Relaxed structures from a DFT study of CH3 adsorbed on Si-terminated NbSi2(10-12) precovered with 7.8 CH3O per nm²

They can include metastable forms and reference structures, such as a clean host or a free molecule. Learned potentials proposed many of the starting structures, and made any amorphous part.

A slab (C13H39Nb27O12Si60), relaxed in rev-vdW-DF2 with the first 45 atoms held:
151
Lattice="14.3393 0 0 -4.658 10.7008 0 0 0 25" pbc="T T F"
Si 10.837 1.617 6
Si 6.56 2.243 6.037
Si -0.275 5.184 6
Si 9.787 5.81 6.037
Si 2.952 8.751 6
Si -1.325 9.377 6.037
Si 13.782 0.504 6.487
Si 2.67 4.071 6.487
Si 5.897 7.638 6.487
Nb 8.364 0.541 6.881
Si 4.105 1.081 6.863
Nb 11.592 4.108 6.881
Si 7.332 4.648 6.863
Nb 0.479 7.674 6.881
Si 10.559 8.215 6.863
Nb 0.284 2.986 7.313
Nb 3.511 6.553 7.313
Nb 6.738 10.12 7.313
Nb 1.702 0.082 7.744
Nb 4.929 3.648 7.744
Nb 8.156 7.215 7.744
Si 9.119 3.031 7.763
Si -1.993 6.598 7.763
Si 1.234 10.165 7.763
Si 12.238 1.901 8.138
Si 1.126 5.468 8.138
Si 4.353 9.035 8.138
Si 6.803 2.023 8.588
Si 2.526 2.649 8.626
Si 10.03 5.59 8.588
Si 5.753 6.216 8.626
Si -1.082 9.157 8.588
Si 8.981 9.783 8.626
Si 9.748 0.911 9.076
Si -1.364 4.478 9.076
Si 1.863 8.045 9.076
Nb 4.331 0.947 9.47
Si 0.071 1.487 9.451
Nb 7.558 4.514 9.47
Si 3.298 5.054 9.451
Nb 10.785 8.081 9.47
Si 6.525 8.621 9.451
Nb 10.589 3.393 9.901
Nb -0.523 6.96 9.901
Nb 2.704 10.526 9.901
Nb 12.027 0.499 10.316
Si 5.099 3.437 10.32
Nb 0.903 4.068 10.311
Si 8.318 7.005 10.316
Nb 4.121 7.622 10.289
Si -2.794 10.576 10.319
Si 8.228 2.283 10.702
Si 11.45 5.855 10.706
Si 0.333 9.418 10.693
Si 2.731 2.448 11.223
Si 12.809 3.056 11.248
Si 5.962 6.01 11.246
Si 1.694 6.621 11.248
Si 4.936 10.182 11.241
Si 9.19 9.601 11.346
Si 5.74 1.356 11.725
Si 8.91 4.934 11.757
Si -2.193 8.501 11.763
Nb 0.319 1.419 11.96
Nb 3.521 4.967 11.984
Nb 6.751 8.5 11.965
Si 10.429 1.866 12.104
Si -0.711 5.464 12.105
Si 2.538 8.995 12.09
Nb 3.372 0.231 12.387
Nb 6.583 3.78 12.417
Nb 9.802 7.33 12.398
Nb 7.978 0.809 12.88
Si 0.95 3.912 12.95
Nb 11.192 4.395 12.872
Si 4.186 7.435 12.924
Nb 0.067 7.964 12.871
Si 12.101 0.314 12.958
Si 4.223 2.802 13.128
Si 7.459 6.48 13.346
Si -3.627 9.989 13.283
Si 0.993 10.273 13.433
Si 8.878 3.138 13.459
Si -2.276 6.726 13.486
Si 13.436 1.978 14.092
Si 2.278 5.519 14.114
Si 5.583 8.962 14.12
O 6.737 5.184 14.236
O 3.678 1.615 14.278
O 8.717 7.011 14.439
O 12.428 3.363 14.519
O 1.332 6.936 14.549
O 4.601 10.356 14.523
O 6.574 0.33 14.684
O 9.675 4.041 14.717
O -1.377 7.63 14.662
H 10.472 1.217 15.148
H 2.691 8.424 15.118
C -4 9.557 15.102
H 1.886 2.085 15.238
H -0.608 4.841 15.207
H 9.251 9.478 15.236
H 5.009 4.962 15.367
H -3.548 8.605 15.384
C 2.919 1.795 15.476
C 6.09 5.101 15.511
C 1.866 7.836 15.547
C 9.723 0.525 15.565
O -0.413 1.572 15.65
C -1.455 4.238 15.573
O 2.758 5.031 15.659
O 6.019 8.442 15.668
H 5.939 1.984 15.777
H 12.053 4.9 15.841
C 8.975 6.769 15.812
H -3.623 10.355 15.754
C 6.138 0.908 15.91
H 8.863 1.085 15.947
H 1.063 8.516 15.856
H 2.903 0.832 16.011
H 10.054 6.6 15.953
H 3.396 2.564 16.101
C 9.784 3.664 16.089
H 6.506 4.234 16.053
H 6.275 6.017 16.084
C -1.326 7.581 16.079
H 10.564 2.905 16.236
H 8.432 5.88 16.153
H 12.575 0.134 16.34
H 5.217 0.411 16.255
H 8.818 3.271 16.448
H -0.521 6.911 16.421
H 2.234 7.272 16.416
H 8.658 7.641 16.406
H 5.533 10.659 16.383
H -1.137 3.657 16.45
H -2.284 7.221 16.486
H -1.143 8.6 16.46
H 1.331 3.801 16.564
H 4.572 7.246 16.583
H 6.924 0.767 16.669
C 13.096 1.048 16.672
H 10.045 4.549 16.685
C 1.882 4.74 16.739
C 5.099 8.203 16.729
H 4.338 8.998 16.814
H 1.141 5.542 16.905
H 12.334 1.78 17.002
H 13.731 0.796 17.537
H 2.488 4.634 17.654
H 5.668 8.16 17.673

A slab (C13H39Nb27O12Si60), relaxed in rev-vdW-DF2 with the first 45 atoms held:
151
Lattice="14.3393 0 0 -4.658 10.7008 0 0 0 25" pbc="T T F"
Si 10.837 1.617 6
Si 6.56 2.243 6.037
Si -0.275 5.184 6
Si 9.787 5.81 6.037
Si 2.952 8.751 6
Si -1.325 9.377 6.037
Si 13.782 0.504 6.487
Si 2.67 4.071 6.487
Si 5.897 7.638 6.487
Nb 8.364 0.541 6.881
Si 4.105 1.081 6.863
Nb 11.592 4.108 6.881
Si 7.332 4.648 6.863
Nb 0.479 7.674 6.881
Si 10.559 8.215 6.863
Nb 0.284 2.986 7.313
Nb 3.511 6.553 7.313
Nb 6.738 10.12 7.313
Nb 1.702 0.082 7.744
Nb 4.929 3.648 7.744
Nb 8.156 7.215 7.744
Si 9.119 3.031 7.763
Si -1.993 6.598 7.763
Si 1.234 10.165 7.763
Si 12.238 1.901 8.138
Si 1.126 5.468 8.138
Si 4.353 9.035 8.138
Si 6.803 2.023 8.588
Si 2.526 2.649 8.626
Si 10.03 5.59 8.588
Si 5.753 6.216 8.626
Si -1.082 9.157 8.588
Si 8.981 9.783 8.626
Si 9.748 0.911 9.076
Si -1.364 4.478 9.076
Si 1.863 8.045 9.076
Nb 4.331 0.947 9.47
Si 0.071 1.487 9.451
Nb 7.558 4.514 9.47
Si 3.298 5.054 9.451
Nb 10.785 8.081 9.47
Si 6.525 8.621 9.451
Nb 10.589 3.393 9.901
Nb -0.523 6.96 9.901
Nb 2.704 10.526 9.901
Nb 12.007 0.491 10.295
Si 5.079 3.434 10.293
Nb 0.91 4.064 10.318
Si 8.324 7.016 10.32
Nb 4.131 7.635 10.315
Si -2.795 10.571 10.316
Si 8.22 2.283 10.693
Si 11.453 5.85 10.703
Si 0.34 9.418 10.707
Si 12.812 3.05 11.25
Si 1.709 6.62 11.247
Si 9.2 9.582 11.234
Si 4.919 10.191 11.248
Si 2.722 2.457 11.333
Si 5.958 6.05 11.29
Si 8.962 4.935 11.723
Si 5.69 1.341 11.754
Si -2.199 8.497 11.756
Nb 0.289 1.368 11.97
Nb 3.572 4.976 11.966
Nb 6.772 8.551 11.953
Si 10.396 1.885 12.101
Si -0.687 5.435 12.105
Si 2.532 9.025 12.11
Nb 6.566 3.778 12.317
Nb 3.346 0.189 12.398
Nb 9.805 7.361 12.407
Si 12.049 0.326 12.927
Nb 7.952 0.838 12.871
Nb 11.187 4.379 12.886
Nb 0.086 7.957 12.873
Si 0.992 3.877 12.96
Si 4.228 7.496 12.963
Si 4.244 2.807 13.246
Si 7.443 6.383 13.243
Si 8.806 3.18 13.45
Si -3.655 10.056 13.356
Si -2.242 6.706 13.46
Si 0.955 10.287 13.486
Si 13.451 1.837 14.128
Si 2.322 5.551 14.086
Si 5.564 9.172 14.08
O 9.965 8.751 14.227
O -2.39 10.579 14.44
O 12.462 3.228 14.543
O 1.331 6.938 14.525
O 4.561 10.549 14.518
O 9.748 3.988 14.648
O 6.503 0.496 14.669
O -1.428 7.613 14.706
O 7.219 6.054 14.891
H 6.548 4.064 15.003
C 3.942 2.429 15.091
H 10.564 1.292 15.213
H -0.596 4.748 15.151
H 5.275 5.317 15.16
H 2.652 8.411 15.194
H 2.857 2.375 15.261
H 4.384 1.476 15.385
C 6.323 5.082 15.404
H 8.272 8.45 15.398
C 9.351 8.613 15.518
C 9.689 0.724 15.568
C -1.383 4.102 15.572
O 2.844 5.136 15.628
C 1.812 7.808 15.574
O 6.098 8.765 15.614
O -0.435 1.311 15.666
H 4.353 3.237 15.712
H 8.881 1.424 15.809
C -2.138 10.36 15.819
H 12.12 4.714 15.926
H 0.987 8.467 15.864
C 9.537 4.235 16.032
H 9.798 7.736 16.016
H -1.057 10.213 15.97
C 6.565 0.404 16.086
C -1.3 7.248 16.081
H 9.533 9.514 16.114
H 9.571 5.321 16.217
H -0.526 6.483 16.222
H 4.729 7.294 16.2
H -2.667 9.467 16.169
H 1.482 3.712 16.33
H 8.55 3.856 16.338
H 2.183 0.534 16.399
H -0.957 3.53 16.41
H 2.151 7.222 16.44
H 2.714 10.427 16.403
H 5.609 0.032 16.488
H 9.962 0.14 16.458
H 12.412 0.103 16.498
H 6.746 1.411 16.496
H 6.439 5.043 16.502
H -2.264 6.87 16.458
H 10.313 3.723 16.624
C 5.339 8.111 16.617
C 12.987 1.017 16.718
C 2.029 4.611 16.663
H -1.021 8.137 16.662
H 12.269 1.839 16.888
H 1.29 5.352 17.023
H 4.664 8.819 17.139
H 6.039 7.688 17.356
H 2.68 4.333 17.507
H 13.567 0.866 17.643

A slab (C13H39Nb27O12Si60), relaxed in rev-vdW-DF2 with the first 45 atoms held:
151
Lattice="14.3393 0 0 -4.658 10.7008 0 0 0 25" pbc="T T F"
Si 10.837 1.617 6
Si 6.56 2.243 6.037
Si -0.275 5.184 6
Si 9.787 5.81 6.037
Si 2.952 8.751 6
Si -1.325 9.377 6.037
Si 13.782 0.504 6.487
Si 2.67 4.071 6.487
Si 5.897 7.638 6.487
Nb 8.364 0.541 6.881
Si 4.105 1.081 6.863
Nb 11.592 4.108 6.881
Si 7.332 4.648 6.863
Nb 0.479 7.674 6.881
Si 10.559 8.215 6.863
Nb 0.284 2.986 7.313
Nb 3.511 6.553 7.313
Nb 6.738 10.12 7.313
Nb 1.702 0.082 7.744
Nb 4.929 3.648 7.744
Nb 8.156 7.215 7.744
Si 9.119 3.031 7.763
Si -1.993 6.598 7.763
Si 1.234 10.165 7.763
Si 12.238 1.901 8.138
Si 1.126 5.468 8.138
Si 4.353 9.035 8.138
Si 6.803 2.023 8.588
Si 2.526 2.649 8.626
Si 10.03 5.59 8.588
Si 5.753 6.216 8.626
Si -1.082 9.157 8.588
Si 8.981 9.783 8.626
Si 9.748 0.911 9.076
Si -1.364 4.478 9.076
Si 1.863 8.045 9.076
Nb 4.331 0.947 9.47
Si 0.071 1.487 9.451
Nb 7.558 4.514 9.47
Si 3.298 5.054 9.451
Nb 10.785 8.081 9.47
Si 6.525 8.621 9.451
Nb 10.589 3.393 9.901
Nb -0.523 6.96 9.901
Nb 2.704 10.526 9.901
Nb 12.023 0.498 10.312
Si 5.101 3.441 10.316
Nb 0.905 4.072 10.317
Si 8.319 7.002 10.319
Nb 4.122 7.623 10.292
Si -2.792 10.572 10.327
Si 8.227 2.283 10.691
Si 11.455 5.853 10.704
Si 0.333 9.419 10.695
Si 2.731 2.452 11.226
Si 12.814 3.054 11.245
Si 5.965 6.008 11.245
Si 4.933 10.18 11.236
Si 1.693 6.628 11.25
Si 9.17 9.593 11.334
Si 5.739 1.355 11.711
Si 8.912 4.934 11.765
Si -2.181 8.494 11.757
Nb 0.324 1.425 11.965
Nb 3.524 4.976 11.977
Nb 6.74 8.495 11.975
Si 10.404 1.871 12.101
Si -0.689 5.465 12.114
Si 2.534 9.002 12.093
Nb 3.369 0.236 12.399
Nb 6.595 3.776 12.407
Nb 9.808 7.327 12.393
Si 12.066 0.294 12.941
Nb 7.974 0.825 12.858
Nb 11.203 4.398 12.86
Si 4.189 7.454 12.928
Nb 0.07 7.971 12.875
Si 0.969 3.919 12.971
Si 4.241 2.81 13.106
Si -3.638 9.986 13.245
Si 7.465 6.485 13.361
Si 0.994 10.288 13.433
Si 8.9 3.153 13.503
Si -2.261 6.725 13.484
Si 13.406 1.906 14.088
Si 2.296 5.574 14.104
Si 5.568 9.012 14.123
O 6.695 5.185 14.214
O 3.707 1.669 14.297
O 8.794 6.851 14.432
O 12.407 3.292 14.525
O 1.335 6.983 14.537
O 4.594 10.413 14.525
O 6.571 0.363 14.671
O -1.402 7.621 14.698
O -4.01 9.484 14.814
H 10.358 4.865 14.873
C 9.633 4.017 15.048
H 2.665 8.494 15.111
H 10.513 1.228 15.197
H 1.957 2.154 15.321
H -0.688 4.782 15.264
H 5.053 4.902 15.446
C 3.03 2.002 15.513
C 6.137 5.071 15.527
C 1.847 7.894 15.537
C 9.702 0.587 15.576
O -0.458 1.448 15.634
C -1.472 4.101 15.627
H 8.805 4.529 15.553
H 10.115 3.304 15.727
O 2.8 5.142 15.66
O 5.995 8.486 15.668
H -2.144 9.813 15.685
H 5.971 1.984 15.828
C 8.932 7.204 15.804
H 1.029 8.559 15.839
C 6.158 0.902 15.921
H 8.856 1.211 15.888
H 3.472 2.916 15.93
C -3.218 9.823 15.94
H 6.611 4.216 16.041
H 12.017 4.673 16.017
H 8.541 8.215 15.985
H 6.326 5.991 16.094
H 10.003 7.175 16.058
C -1.245 7.32 16.081
H 3.158 1.172 16.22
H -0.446 6.584 16.239
H 7.933 10.611 16.206
H 1.17 0.119 16.311
H 5.236 0.404 16.26
H 10.08 0.011 16.433
H -1.059 3.467 16.424
H 8.396 6.48 16.437
H 2.219 7.339 16.408
H 1.314 3.935 16.506
H -2.189 6.929 16.492
H 4.55 7.256 16.539
C 13.016 0.853 16.59
H -0.989 8.247 16.616
H 6.951 0.727 16.666
C 1.945 4.807 16.744
C 5.077 8.207 16.72
H -3.402 9.08 16.734
H 4.316 8.999 16.836
H 12.186 1.529 16.868
H 1.282 5.643 17.028
H 13.602 0.636 17.498
H 2.576 4.562 17.614
H 5.647 8.13 17.66

A slab (C13H39Nb27O12Si60), relaxed in rev-vdW-DF2 with the first 45 atoms held:
151
Lattice="14.3393 0 0 -4.658 10.7008 0 0 0 25" pbc="T T F"
Si 10.837 1.617 6
Si 6.56 2.243 6.037
Si -0.275 5.184 6
Si 9.787 5.81 6.037
Si 2.952 8.751 6
Si -1.325 9.377 6.037
Si 13.782 0.504 6.487
Si 2.67 4.071 6.487
Si 5.897 7.638 6.487
Nb 8.364 0.541 6.881
Si 4.105 1.081 6.863
Nb 11.592 4.108 6.881
Si 7.332 4.648 6.863
Nb 0.479 7.674 6.881
Si 10.559 8.215 6.863
Nb 0.284 2.986 7.313
Nb 3.511 6.553 7.313
Nb 6.738 10.12 7.313
Nb 1.702 0.082 7.744
Nb 4.929 3.648 7.744
Nb 8.156 7.215 7.744
Si 9.119 3.031 7.763
Si -1.993 6.598 7.763
Si 1.234 10.165 7.763
Si 12.238 1.901 8.138
Si 1.126 5.468 8.138
Si 4.353 9.035 8.138
Si 6.803 2.023 8.588
Si 2.526 2.649 8.626
Si 10.03 5.59 8.588
Si 5.753 6.216 8.626
Si -1.082 9.157 8.588
Si 8.981 9.783 8.626
Si 9.748 0.911 9.076
Si -1.364 4.478 9.076
Si 1.863 8.045 9.076
Nb 4.331 0.947 9.47
Si 0.071 1.487 9.451
Nb 7.558 4.514 9.47
Si 3.298 5.054 9.451
Nb 10.785 8.081 9.47
Si 6.525 8.621 9.451
Nb 10.589 3.393 9.901
Nb -0.523 6.96 9.901
Nb 2.704 10.526 9.901
Nb 12.016 0.497 10.305
Si 5.097 3.44 10.322
Nb 0.897 4.052 10.288
Si 8.319 6.995 10.327
Nb 4.143 7.627 10.313
Si -2.788 10.574 10.32
Si 8.221 2.297 10.708
Si 11.457 5.862 10.684
Si 0.342 9.418 10.7
Si 2.737 2.444 11.245
Si 12.812 3.046 11.226
Si 1.709 6.614 11.246
Si 9.186 9.574 11.22
Si 4.926 10.185 11.24
Si 5.967 6.018 11.354
Si 5.682 1.36 11.746
Si -2.147 8.495 11.723
Si 8.901 4.932 11.841
Nb 0.288 1.402 11.988
Nb 3.521 4.93 11.969
Nb 6.775 8.55 11.959
Si 10.388 1.896 12.127
Si -0.651 5.449 12.096
Si 2.533 8.996 12.097
Nb 3.354 0.216 12.423
Nb 6.592 3.732 12.404
Nb 9.826 7.352 12.409
Nb 7.967 0.835 12.849
Nb 11.22 4.406 12.806
Si 12.055 0.339 12.932
Si 0.963 3.87 12.927
Si 4.207 7.446 12.947
Nb 0.096 7.953 12.881
Si -3.663 9.937 13.129
Si 7.474 6.433 13.297
Si 4.239 2.922 13.362
Si -2.223 6.702 13.417
Si 1 10.282 13.462
Si 8.893 3.175 13.614
Si 13.319 1.99 14.092
Si 2.352 5.419 14.118
Si 5.537 9.099 14.091
O 3.493 1.619 14.229
O 10.12 8.755 14.278
O 5.506 3.398 14.449
O 12.353 3.406 14.549
O 1.377 6.819 14.518
O 4.544 10.484 14.509
O 6.461 0.5 14.698
O -1.307 7.443 14.68
H -0.571 4.857 15.086
C 7.019 6.001 15.088
H 10.519 1.242 15.215
H 5.924 5.981 15.176
H 2.591 8.378 15.153
H 8.326 9.26 15.217
H 1.748 1.389 15.332
O 8.829 3.464 15.292
H 7.409 5.025 15.374
C 2.826 1.534 15.495
C -1.406 4.3 15.535
C 9.35 8.948 15.468
C 9.677 0.633 15.582
O -0.526 1.512 15.634
H 10.059 5.121 15.627
C 1.837 7.689 15.565
O 6.027 8.684 15.643
O 2.771 4.897 15.668
H 7.413 6.777 15.755
H -1.924 9.098 15.78
H 8.866 1.299 15.881
C 5.654 3.251 15.862
H 12.156 5.001 15.859
C -1.753 8.017 15.905
H 0.975 8.254 15.94
H 3.238 0.669 16.043
H 9.307 7.984 16
C 6.572 0.16 16.08
H 2.998 2.45 16.07
H 6.723 3.203 16.105
C 9.649 4.234 16.146
H 9.836 9.707 16.098
H 5.162 2.329 16.194
H -2.691 7.538 16.229
H 2.674 10.083 16.241
H 10.016 0.026 16.43
H -1.042 3.728 16.398
H 5.187 4.112 16.365
H 2.296 7.12 16.386
H 4.672 7.265 16.364
H 10.483 3.624 16.536
H 0.94 10.502 16.454
H 12.47 0.249 16.615
H 6.863 1.055 16.643
H 1.303 3.705 16.556
C 12.954 1.233 16.732
C 1.838 4.655 16.719
H -0.983 7.849 16.676
C 5.197 8.182 16.678
H 12.158 1.99 16.845
H 1.084 5.457 16.804
H 9.04 4.585 16.997
H 4.44 8.923 16.997
H 5.835 7.943 17.544
H 13.563 1.226 17.651
H 2.397 4.596 17.667

A slab (C12H36Nb27O12Si60), relaxed in rev-vdW-DF2 with the first 45 atoms held:
147
Lattice="14.3393 0 0 -4.658 10.7008 0 0 0 25" pbc="T T F"
Si 10.837 1.617 6
Si 6.56 2.243 6.037
Si -0.275 5.184 6
Si 9.787 5.81 6.037
Si 2.952 8.751 6
Si -1.325 9.377 6.037
Si 13.782 0.504 6.487
Si 2.67 4.071 6.487
Si 5.897 7.638 6.487
Nb 8.364 0.541 6.881
Si 4.105 1.081 6.863
Nb 11.592 4.108 6.881
Si 7.332 4.648 6.863
Nb 0.479 7.674 6.881
Si 10.559 8.215 6.863
Nb 0.284 2.986 7.313
Nb 3.511 6.553 7.313
Nb 6.738 10.12 7.313
Nb 1.702 0.082 7.744
Nb 4.929 3.648 7.744
Nb 8.156 7.215 7.744
Si 9.119 3.031 7.763
Si -1.993 6.598 7.763
Si 1.234 10.165 7.763
Si 12.238 1.901 8.138
Si 1.126 5.468 8.138
Si 4.353 9.035 8.138
Si 6.803 2.023 8.588
Si 2.526 2.649 8.626
Si 10.03 5.59 8.588
Si 5.753 6.216 8.626
Si -1.082 9.157 8.588
Si 8.981 9.783 8.626
Si 9.748 0.911 9.076
Si -1.364 4.478 9.076
Si 1.863 8.045 9.076
Nb 4.331 0.947 9.47
Si 0.071 1.487 9.451
Nb 7.558 4.514 9.47
Si 3.298 5.054 9.451
Nb 10.785 8.081 9.47
Si 6.525 8.621 9.451
Nb 10.589 3.393 9.901
Nb -0.523 6.96 9.901
Nb 2.704 10.526 9.901
Nb 12.018 0.501 10.318
Si 5.097 3.437 10.324
Nb 0.902 4.056 10.31
Si 8.321 7.013 10.33
Nb 4.123 7.626 10.293
Si -2.796 10.545 10.313
Si 8.225 2.288 10.7
Si 11.44 5.859 10.72
Si 0.336 9.421 10.694
Si 2.728 2.44 11.23
Si 1.698 6.616 11.246
Si 9.178 9.576 11.228
Si 4.933 10.182 11.248
Si 12.807 3.047 11.257
Si 5.964 6.015 11.251
Si 5.719 1.352 11.729
Si -2.159 8.473 11.7
Si 8.905 4.957 11.766
Nb 0.32 1.394 11.975
Nb 3.518 4.963 11.984
Nb 6.745 8.505 11.994
Si 10.426 1.869 12.099
Si -0.723 5.458 12.12
Si 2.53 9.001 12.096
Nb 3.347 0.216 12.397
Nb 6.572 3.784 12.427
Nb 9.828 7.38 12.461
Nb 7.963 0.817 12.871
Si 0.933 3.894 12.945
Nb 11.188 4.398 12.881
Si 4.18 7.448 12.932
Nb 0.07 7.956 12.87
Si 12.109 0.3 12.951
Si 4.21 2.803 13.142
Si -3.707 9.864 13.155
Si 8.862 3.137 13.436
Si 7.478 6.471 13.368
Si 0.974 10.27 13.44
Si -2.262 6.747 13.519
Si 13.384 1.96 14.092
Si 2.294 5.476 14.121
Si 5.526 9.038 14.126
O 3.646 1.608 14.281
O 6.719 5.178 14.255
O 12.414 3.343 14.539
O 8.817 6.793 14.477
O 1.375 6.906 14.513
O 4.603 10.476 14.521
O 6.553 0.34 14.683
O 9.723 3.967 14.664
O -1.273 7.541 14.725
H 10.448 1.371 15.163
H 1.859 2.217 15.176
H 2.375 8.594 15.22
H -0.69 4.833 15.324
H 5.013 5.777 15.295
H 8.469 8.69 15.283
C 2.83 1.784 15.447
H -2.58 9.019 15.434
C 5.967 5.261 15.47
C 9.714 0.657 15.569
O -0.396 1.489 15.607
C -1.518 4.182 15.642
C 1.795 7.744 15.608
C 8.829 7.695 15.586
O 2.727 4.96 15.667
O 5.925 8.52 15.678
H 5.971 2.003 15.788
H 5.751 4.236 15.807
C -1.75 8.378 15.781
H 2.656 0.79 15.887
C 6.122 0.918 15.911
H 11.964 4.803 15.928
H 9.868 7.777 15.937
H 8.844 1.202 15.957
C 9.443 4.142 16.045
H 0.9 8.104 16.133
H -0.925 9.024 16.115
H 5.175 0.458 16.237
H 3.352 2.438 16.162
H 8.385 3.908 16.248
H 6.553 5.793 16.235
H 7.996 10.658 16.213
H 9.636 5.189 16.32
H 2.423 7.176 16.305
H 10.187 0.087 16.381
H 8.187 7.313 16.396
H -1.197 3.564 16.492
C 13.151 0.862 16.604
H 10.083 3.477 16.65
H 1.328 3.762 16.648
H -2.092 7.748 16.621
H 6.89 0.737 16.68
C 1.821 4.744 16.742
H 4.173 9.052 16.716
H 1.033 5.516 16.79
H 4.674 7.344 16.848
C 5.045 8.38 16.783
H 12.37 1.54 16.999
H 13.813 0.573 17.436
H 2.392 4.768 17.684
H 5.601 8.613 17.707
